First-principles data

Hg3S2Te (Cc), P1 order / HSE06 (remark: doubtful: it includes the strain energy of another functional's geometry) / E − E(Imm2 ordering) -0.759 meV atom⁻¹
Cd2HgMg2S4Se (C2), C2 order with 56% unlike pairs / PBEsol / E − E(Imm2 ordering) 1.247 meV atom⁻¹
SnSc2Se2Te2 (P1) / PBEsol / E − E(Imm2 ordering) 6.604 meV atom⁻¹
Li2GeTe3 (Cc) / HSE12 (remark: doubtful: it includes the strain energy of another functional's geometry) / E − E(Imm2 ordering) 16.79 meV atom⁻¹